First-principles data

HSE06 run on TaTiC₂ (No. 123) finished: computed band gap = 0.00 eV
HSE06 run on Y₂AlInCl₈ (No. 2) finished: computed minimum direct energy gap = 3.329 eV